Calculated properties

formula; symmetry; system; method; result
HfFe2; Fd-3m; Zr substituting for Hf, 25% Zr; DFT-PBEsol; "density of electronic states g(E) within roughly 0.4 eV on either side of the Fermi level 0.845 states/eV per atom; spin polarization near the Fermi level -10.13 %; cell spin magnetic moment 12.4 Bohr magnetons; largest atomic spin magnetic moment 1.816 Bohr magnetons"
TaTiSr2O6; P4/mmm, No. 123; neutral interstitial hydrogen atom, 30 atoms per supercell; revPBE; density of electronic states g(E) within roughly 0.4 eV on either side of the Fermi level 0.238 states/eV per atom
MoN; P3m1, No. 156; neutral interstitial nitrogen, 36 atoms per supercell; DFT (LDA); density of electronic states g(E) within roughly 0.4 eV on either side of the Fermi level 0.498 states/eV per atom
AuMg5; R32, No. 155; -; DFT (r2SCAN); density of electronic states g(E) within roughly 0.4 eV on either side of the Fermi level 0.315 states/eV per atom